First-principles data

compound, symmetry, case, method, remark, result
quartz (silicon dioxide), "P3_221, no. 154", "Al-H pair (Al_Si–H_i), charge -1, spin 1/2, about C1 symmetry, nucleus: O with 2 Si at 1.60 to 1.61 Å, 2.34 Å from the atom with the most spin", HSE06, this charge is never the stable one, isotropic ¹⁷O hyperfine coupling a -30.4 MHz; axial ¹⁷O hyperfine coupling b (A∥ = a + 2b) -4.12 MHz; quadrupole coupling eQVzz/h of ¹⁷O -5.61 MHz; field-gradient asymmetry η 0.09; net spin on the atom (in its Voronoi cell) 0.024 electrons; net s spin on the atom (in its PAW sphere) 0.003 electrons
theta-aluminium oxide, -, "vacancy on the O sublattice, charge -1, spin 1/2, on the O site with 3 Al at a mean 1.79 Å, about Cs symmetry, nucleus: O with 4 Al at 1.88 to 1.98 Å, 4.4 Å from the atom with the most spin, mean of 2 alike", HSE06, -, isotropic ¹⁷O hyperfine coupling a -37.2 MHz; axial ¹⁷O hyperfine coupling b (A∥ = a + 2b) -3.52 MHz; quadrupole coupling eQVzz/h of ¹⁷O -0.47 MHz; field-gradient asymmetry η 0.60; net spin on the atom (in its Voronoi cell) 0.032 electrons; net s spin on the atom (in its PAW sphere) 0.004 electrons
monoclinic hafnium dioxide, -, "Ni dopant on a Hf site, charge -2, spin 1, about C1 symmetry, nucleus: O with 3 Hf at 2.08 to 2.20 Å and 1 Ni at 2.30 Å, 2.3 Å from the atom with the most spin", DD-PBE0 on HSE06 geometries, -, isotropic ¹⁷O hyperfine coupling a -9.90 MHz; axial ¹⁷O hyperfine coupling b (A∥ = a + 2b) -2.89 MHz; quadrupole coupling eQVzz/h of ¹⁷O 0.42 MHz; net spin on the atom (in its Voronoi cell) 0.025 electrons
monoclinic zirconium oxide, "P2_1/c, no. 14", "Fe dopant on a Zr site, charge +1, spin 5/2, about C1 symmetry, nucleus: O with 1 Fe at 2.22 Å and 2 Zr at 2.25 to 2.28 Å, 2.22 Å from the atom with the most spin", HSE06, -, isotropic ¹⁷O hyperfine coupling a -18.3 MHz; axial ¹⁷O hyperfine coupling b (A∥ = a + 2b) -24.5 MHz; quadrupole coupling eQVzz/h of ¹⁷O -14.7 MHz; field-gradient asymmetry η 0.20; net spin on the atom (in its Voronoi cell) 0.959 electrons; net s spin on the atom (in its PAW sphere) 0.018 electrons